[DFT (PBEsol)] Si13C (Imm2), at 15 GPa: volume per atom = 16.3 Å³/atom
[r2SCAN meta-GGA] PuI3 (plutonium(III) iodide), 2D slab: E_vac − E_VBM = 5.64 eV
[MACE-MPA-0 (machine-learned potential)] Au3AsSe4 (P-43m): volume per atom = 26.8 Å³/atom
[r2SCAN meta-GGA] Ti6MoFe (I4/mmm), ε = +2.25% along [001], all other strain components zero: average DOS within approximately ±0.2 eV of the Fermi level = 1.244 states/eV per atom, strain energy Es = 3.617 meV per atom, uniaxial stress σ (positive in tension) = 4.061 GPa
[DFT (PBEsol)] B-ditantalum pentoxide, +1% (100) biaxial strain (remark: doubtful): electron band mass = 1.69 mₑ
[rSCAN] Ba2LaSbO6 (R-3): volume per atom = 16.1 Å³/atom
[r2SCAN meta-GGA] CoPd3Pt3 (R3m), NM calculation: average DOS within approximately ±0.4 eV of the Fermi level = 1.603 states/eV per atom
[HSE06 hybrid DFT] BaB2F8 (P-3m1): theoretical energy band gap = 10.01 eV
[r2SCAN+D3(BJ)] C6H2Br2N2O (P212121), at 2 GPa (remark: without LO-TO splitting): highest optical phonon frequency at Γ = 3230 cm^-1
[r2SCAN+D3(BJ)] Zr2V2SSe7 (P3m1): ΔHf = -1.07 eV atom⁻¹
[DFT-LDA] Pd2HfGe2 (I4/mmm) (remark: doubtful: it includes the strain energy of another functional's geometry): ΔHf = -0.47 eV atom⁻¹
[HSE12s] ZrN (zirconium(III) nitride) (P-62m), lattice fixed to that of ZrO: theoretical energy band gap = 0.00 eV [experiment: unstrained ZrN (phase not stated): band gap 0 eV (metallic, no gap)]
[TASK] α-La2WO6, -2.25% (001) biaxial strain (remark: doubtful): harmonic mean of the directional hole effective masses = 2.509 mₑ
[DFT (PBEsol)] PbCd4S5 (I4/mmm): average DOS within approximately ±0.2 eV of the Fermi level = 0.081 states/eV per atom
[r2SCAN meta-GGA] SrTiSb2O8 (C2/c) (remark: doubtful): harmonic mean of the directional hole effective masses = 5.345 mₑ
[DFT (PBEsol)] HfSiC2 (Pmm2): volume per atom = 12.2 Å³/atom
[r2SCAN meta-GGA] HfTaV2O8 (C2/m): ΔHf = -3.08 eV atom⁻¹
[SG4] YRu2Cd3 (P6/mmm): volume per atom = 19.5 Å³/atom
[BLYP] Mg5Cd (Amm2) (remark: doubtful): average DOS within approximately ±0.2 eV of the Fermi level = 0.362 states/eV per atom
[HSE06 hybrid DFT] Sr5La (P4/mmm): theoretical energy band gap = 0.00 eV
[BLYP] HfAgSi2 (P4/nmm): volume per atom = 18.0 Å³/atom
[SCAN] NaCuIn2Se4 (Ama2) (remark: doubtful: it includes the strain energy of another functional's geometry): relative energy vs. I-42m ordering = 49.69 meV per atom
[HSE06 hybrid DFT] CsRbNaAs (P6_3mc), pressure: 1 GPa: a = 5.365 Å, unit-cell edge length c = 11.63 Å, ρ = 3.623 g/cm³, mean distance to the closest neighbouring atom = 3.357 Å, minimum distance from Rb to its nearest neighbors = 3.576 Å, maximum first-shell Rb–neighbour separation r_max = 4.011 Å
[DFT (PBEsol)] CrPd9Ag2 (P4/mmm), spins ferromagnetic: ΔHf = -0.03 eV atom⁻¹